Computed values

bilayer α-In2Se3 with oppositely polarized layers (tetrahedral sides inward) sliding from AcBbA BcCaB into AcBbA CaAbC registry (in-plane lattice strained -4% along both axes, site letters run upward, cations lowercase and anions uppercase) was studied in optB86b-vdW (remark: not checked against measurements; a layer's own planes slip at some shifts, so it may keep its form only by symmetry), where its lattice constant (fixed at the monolayer value under this strain) equals 3.885 Å, its electrostatic potential step change (top − bottom, in vacuum) equals 32.9 mV and its switchable P_2D (half the absolute change in vertical dipole per area) equals 0.145 pC/m.
Within scalar-relativistic r2SCAN, the Kr + Au system (two neutral atoms in free space) (lowest potential curve found, separated-atom asymptote set to zero) (remark: not checked against measurements) is found to have a pair interaction energy at an interatomic distance of 1.4 Å of 41.26 eV, a pair interaction energy at an interatomic distance of 1.5 Å of 26.95 eV, a pair interaction energy at an interatomic distance of 1.6 Å of 17.54 eV, a pair interaction energy at an interatomic distance of 1.8 Å of 7.292 eV, a pair interaction energy at an interatomic distance of 2 Å of 2.943 eV and a pair interaction energy at an interatomic distance of 2.2 Å of 1.142 eV.
Within harmonic transition-state theory on r2SCAN+rVV10//rev-vdW-DF2, the reaction H2* → 2 H* on Al/Ni-terminated NiAl(110) precovered with 7.5 Al(CH3) per nm² (in-plane cell area 0.94 nm²) (remark: the same calculation in rev-vdW-DF2 missed its lab check on clean surfaces' barriers; the layer rearranges into a higher form than its reference, and a lower one may exist; a lower path, on which other bonds change too, may exist; DFT didn't follow the whole path) is found to have a log₁₀ of the forward rate constant kf (s⁻¹) at 200 °C of -3.2, a log₁₀ of the forward rate constant kf (s⁻¹) at 300 °C of -0.9, a log₁₀ of the forward rate constant kf (s⁻¹) at 400 °C of 0.8, a log10 kb (s⁻¹ per site, unit coverages) at 300 °C of -1.7 and a log₁₀ of the reaction probability per gas-surface collision at 300 °C, without blocking by the layer of -12.6.
A W atom (bonded to 1 O at 2.17 Å and 10 W at 2.68 to 3.21 Å; bonded to the added O; 4.4 Å into the electrode from the electrode's outer plane) at interstitial O (3.5 Å into the electrode from the electrode's outer plane) in a stack of monoclinic-phase HfO2(010) capacitor with W(110) electrodes and 5.6 excess O atoms per nm² was studied in PBEsol ΔSCF on r2SCAN geometries (remark: atoms' shifts narrowly missed their lab check; one small model of the interface), where its W 4f7/2 BE (vs. EF, calibrated to one measured line) equals 31.39 eV, its W 4f core-level shift relative to the mean binding energy inside the defect-free electrode equals 0.25 eV, its initial-state W 4f CLS vs. the mean electrode-interior line without the defect equals 0.36 eV and its ΔEB(W 4f), final-state component, with zero at the mean line inside the electrode of the defect-free stack equals -0.11 eV.
An O atom (bonded to 1 Ga and 3 Zn; 3.20 Å from the defect) at an O vacancy holding two H (charge +2; as one H on metal and a hydroxyl; the missing O was bonded to 2 Ga and 1 Zn; nearest metals Ga at 1.8 Å, Zn at 1.9 Å, Ga at 2.0 Å, Ga at 3.2 Å and Ga at 3.4 Å) in amorphous 1:1:4 indium-gallium-zinc oxide was studied in DFT-r2SCAN (remark: not checked against measurements; a learned potential made the glass; without the cell's charged background, about 0.2 eV higher per unit of positive charge; with the core hole its sign may differ), where its O 1s binding energy shift without final-state effects, relative to the O average in the defect-free film equals 0.49 eV and its initial-state O 1s core-level binding energy shift relative to the same atom in the defect-free structure equals 0.22 eV.
the Co + Se system (two neutral atoms in free space) (lowest potential curve found, separated-atom asymptote set to zero) was studied in scalar-relativistic MP2 (remark: not checked against measurements), where its pair interaction energy at an interatomic distance of 0.25 Å equals 9484.6 eV, its pair interaction energy at an interatomic distance of 0.8 Å equals 281.1 eV, its pair interaction energy at an interatomic distance of 1 Å equals 96.54 eV, its pair interaction energy at an interatomic distance of 1.1 Å equals 58.02 eV, its pair interaction energy at an interatomic distance of 1.2 Å equals 35.13 eV and its pair interaction energy at an interatomic distance of 1.3 Å equals 21.17 eV.
Within scalar-relativistic LDA, the Si + Pt system (two neutral atoms in free space) (vs. Ecm, classical scattering on the repulsive part of V(r), lowest state found) (remark: not checked against measurements) is found to have an elastic momentum-transfer cross section Qm at 100 eV of 3.86 Å², an elastic momentum-transfer cross section Qm at 300 eV of 2.46 Å², an elastic momentum-transfer cross section Qm at 1000 eV of 1.30 Å² and an elastic momentum-transfer cross section Qm at 3000 eV of 0.662 Å².
Within LAK on r2SCAN geometries, a Ga atom (bonded to 4 O; 3.85 Å from the defect) at an O vacancy (charge 0; the missing O was bonded to 1 Ga and 2 Zn; nearest metals Ga at 1.5 Å, Zn at 1.6 Å, Zn at 2.0 Å, Ga at 3.1 Å and Zn at 3.6 Å) in Ga-Zn-O in the amorphous phase (Ga:Zn at. ratio 1:2) (remark: such values missed their lab check; a learned potential made the glass) is found to have a gallium-71 quadrupolar coupling C_Q of 9.6 MHz.
Within rev-vdW-DF2, the Si(CH3)(CHCH2)* fragmentation step giving SiCHCH2* + CH3* on an Cu(111) slab (remark: not checked against measurements) is found to have a ΔrE for separately adsorbed species of 0.87 eV.
Within optB88-vdW//r2SCAN+rVV10, MoCl5 adsorbed on a full inhibitor layer of 3-hexyne (bound by hexyne + H* → C6H11*; 2.7 per nm²) on amorphous MoO3, OH coverage 4.1 nm⁻² (native MoOx model) (A = 1.46 nm² per cell) (remark: not checked against measurements; one patch of a glass that a learned potential made) is found to have an energy change on adsorption of the intact molecule (negative if bound) of -0.95 eV.
Within PBE0-D3(BJ)/SMD//B3LYP-D4, Si-O cleavage by aqueous HO2⁻ (O-O bond preserved) in a SiF3-OSi(OH)3 cluster representing SiO2 (associative pathway, 3 additional explicit waters, etchant concentration 1 mol/L) (remark: this method missed its lab check) is found to have a ΔG‡ at 25 °C (maximum rise in G from the reactants or any prior on- or off-path minimum) of 59.3 kJ/mol and a common logarithm of the transition-state theory (TST) rate per bond per second in 1 molar etchant at 25 °C of 2.4.
Within HSE06 on r2SCAN geometries, an extra Ni atom in amorphous CaMgSi2O6 (charge +1, Fermi level at mid-gap, mean over cells' lowest sites) (remark: not checked against measurements; a learned potential made the glass) is found to have a solution energy relative to an isolated Ni atom of -2.97 eV.
Within DD-RSH-CAM, Si on O's site in HfZrO4 [P-1] (an ordered alloy, on the 2i site with 1 Hf + 2 Zr + 1 O neighbours at a mean 2.20 Å) is found to have a nearest-neighbor Si-O distance (charge state 0) of 1.74 Å, a Δr(Si) from the lattice site, q = 0 of 1.34 Å, a nearest-neighbor Si-Zr distance (charge state -2) of 2.43 Å and a Δr(Si) from the lattice site, q = -2 of 1.11 Å.
the splitting of adsorbed Al(CH3CH(CH2)CH3)2Br into surface-bound Al(CH3CH(CH2)CH3)2 and one bromine adatom on the aluminum-terminated (110) face of Al3Ti was studied in rev-vdW-DF2 (remark: this method missed its lab check), where its activation energy (Ea) relative to the adsorbed reactant state equals 0.06 eV and its transition-state energy relative to the gas-phase reactant equals -1.36 eV.
HI adsorbed on bare TiN(100) (coverage 0.86 per nm², reacted: split into I (on Ti) and H (on Ti), 1 I-H bond opened) was studied in vdW-DF2 (remark: the same calculation in r2SCAN+rVV10 missed its lab check; other products may be lower), where its reactive adsorption energy from the gas (negative if exothermic) equals -1.75 eV.
the reaction Ir(acac)3* → Ir(acac)2* + acac* on Ir(111) precovered with 1.2 acac per nm² (1.61 nm² cell, acac: acetylacetonate) was studied in rev-vdW-DF2 (remark: this method missed its lab check on clean surfaces' barriers; the barrier may be far too high, as the path may not begin at the reactant's lowest pose; the clean surface was searched harder than the layer; DFT didn't follow the whole path; the clean surface's value is doubtful), where its transition-state energy relative to that on the clean surface, both referenced to the gas phase equals 0.46 eV.